DFT results

CaScTiIr2 (No. 119); r²SCAN; ρλ along the worst axis: 25.9 ×10⁻¹⁶ Ω m²
Sr2NiZn6 (No. 164); r²SCAN; ρλ along the worst axis: 16.6 ×10⁻¹⁶ Ω m²
Sr3Zn9Al2 (No. 71); r²SCAN; ρλ along the worst axis: 29.7 ×10⁻¹⁶ Ω m²
Ti6Fe5 (No. 71); r²SCAN; ρλ along the worst axis: 15.9 ×10⁻¹⁶ Ω m²
ZrNb2Si (No. 63); r²SCAN; ρλ along the worst axis: 22.3 ×10⁻¹⁶ Ω m²
Sc8Fe2Rh (No. 12); r²SCAN; ρλ along the worst axis: 43.9 ×10⁻¹⁶ Ω m²
Mg12In6Al (No. 148); r²SCAN; ρλ along the worst axis: 20.9 ×10⁻¹⁶ Ω m²
Li2Nd2Si3 (No. 63); r²SCAN; ρλ along the worst axis: 111 ×10⁻¹⁶ Ω m²
MgTi4Ni5 (No. 123); r²SCAN; ρλ along the worst axis: 9.68 ×10⁻¹⁶ Ω m²
MnFe14Ir (No. 65); r²SCAN; ρλ along the worst axis: 13.0 ×10⁻¹⁶ Ω m²; spin polarisation of the current: 54 %
Ca2MgIr3 (No. 194); r²SCAN; ρλ along the worst axis: 57.1 ×10⁻¹⁶ Ω m²; spin polarisation of the current: -5 %
SrAg3Ga9 (No. 12); r²SCAN; ρλ along the worst axis: 19.7 ×10⁻¹⁶ Ω m²
BaHfIr (No. 129); r²SCAN; ρλ along the worst axis: 92.9 ×10⁻¹⁶ Ω m²
Y5PtGa2 (Pbam); r²SCAN; ρλ along the worst axis: 74.7 ×10⁻¹⁶ Ω m²
Rb2K3US6 (No. 12); r²SCAN+rVV10; ρλ along the worst axis: 231 ×10⁻¹⁶ Ω m²; spin polarisation of the current: -100 %
MnCoPt6 (No. 123); r²SCAN; ρλ along the worst axis: 10.6 ×10⁻¹⁶ Ω m²